Calculated properties

Q: What does DFT (PBE) give for HfCdZnGeO$_{6}$ (R3)?
A: The density is 7.657 g cm⁻³, the mean nearest-neighbour (NN) spacing is 1.985 angstrom, the lattice constant a is 5.343 angstrom, the length of lattice vector c is 13.81 angstrom, the mean interatomic distance between zinc and its 3 nearest neighbouring atoms is 2.064 angstrom and the mean interatomic distance between cadmium and its 3 nearest neighbouring atoms is 2.192 angstrom.

Task: estimate the PBE+D3(BJ) result for Bi2SbAsSe3Te3 (Pm).
Answer: density 7.154 g cm⁻³, mean nearest-neighbour (NN) spacing 2.899 angstrom, lattice constant a 7.196 angstrom, unit-cell edge length b 4.151 angstrom, length of lattice vector c 19.33 angstrom and lattice parameter β (conventional cell) 97.17 °

Q: What does r2SCAN meta-GGA give for SnSi3Ge3C (Cm)?
A: The density is 4.546 g cm⁻³, the mean nearest-neighbour (NN) spacing is 2.232 angstrom, the lattice constant a is 12.70 angstrom, the unit-cell edge length b is 3.812 angstrom, the length of lattice vector c is 6.627 angstrom and the lattice parameter β (conventional cell) is 99.69 °.

Q: What does DFT (PBE) give for Cu$_{4}$WTi$_{3}$ (I4mm)?
A: The density is 8.447 g cm⁻³, the mean nearest-neighbour (NN) spacing is 2.597 angstrom, the lattice constant a is 4.431 angstrom, the length of lattice vector c is 11.65 angstrom, the mean interatomic distance between titanium and its 14 nearest neighbouring atoms is 2.859 angstrom and the mean interatomic distance between tungsten and its 14 nearest neighbouring atoms is 2.854 angstrom.